With PBEsol on HSE06 geometries, we obtain for the silicon–zirconium complex (Si<sub>La</sub>–Zr<sub>La</sub>) in hexagonal La<sub>2</sub>O<sub>3</sub> (space group P-3m1) (charge +1, spin 1/2, about Cs symmetry, nucleus: La with 7 O at 2.40 to 2.66 Å, 4.01 Å from the atom with the most spin, mean of 2 alike) (remark: hardly checked against measurements for such a metal; this charge is never the stable one; the isotropic part lacks core polarization) an isotropic part of the ¹³⁹La hyperfine tensor of 23.8 MHz and an anisotropic HF constant b of ¹³⁹La (defined by A∥ = a + 2b) of 0.86 MHz.